Computed values

1. K2LiVS4 in Fddd, no. 70: PBE (remark: doubtful: it includes the strain energy of another functional's geometry) E_f -1.19 eV/atom
2. MgSnO2 in P4mm, no. 99: PBE+D3(BJ) E_f -1.78 eV/atom